Compound	Symmetry	Functional	Elastic constant C46 [GPa]
monoclinic CaMgSi (calcium magnesium silicide)	#11	r²SCAN	0.7